Calculated properties

* rock-salt InSe: rev-vdW-DF2 N(E) within ~0.2 eV of EF 0.516 states/eV per atom, avg. Fermi velocity vF 8.176 10⁵ m/s, shear modulus (VRH average) 16.54 GPa, Young's modulus (Voigt–Reuss–Hill average) 44.85 GPa, relative total energy (R3m phase taken as zero) 23.80 meV/atom, ν (Hill average) 0.356
* orthorhombic ordered PdSi0.5Ge0.5 (Pmc2_1): GGA-PBE N(E) within ~0.2 eV of EF 0.255 states/eV per atom
* monoclinic AlAsScV (Pm), strained +2.25% in shear between [100] and [010]: GGA-PBEsol N(E) within ~0.2 eV of EF 0.488 states/eV per atom, E_strain 1.514 meV/atom, shear stress τ 1.318 GPa
* trigonal CoCuNi (P3m1): GGA-PBE N(E) within ~0.2 eV of EF 1.001 states/eV per atom, avg. Fermi velocity vF 3.171 10⁵ m/s, near-EF spin polarization -65.30 %, largest atomic spin magnetic moment 1.589 μ_B
* 1T-Te2W: LDA N(E) within ~0.2 eV of EF 0.391 states/eV per atom, avg. Fermi velocity vF 3.535 10⁵ m/s
* GeSi4C4Sn (P3m1), +0.8% biaxial strain in the (11-20) plane: GFN1-xTB (tight binding) N(E) within ~0.2 eV of EF 0.104 states/eV per atom, E_strain 1.893 meV/atom, avg. in-plane stress (+ = tension) 2.691 GPa
* monoclinic Br2CuFV (P2/m), pressurized to 5 GPa: LDA N(E) within ~0.2 eV of EF 0.495 states/eV per atom, near-EF spin polarization 93.08 %, largest atomic spin magnetic moment 2.897 μ_B
* B2 RuZr, pressurized to 5 GPa: RPBE N(E) within ~0.2 eV of EF 0.300 states/eV per atom, avg. Fermi velocity vF 6.077 10⁵ m/s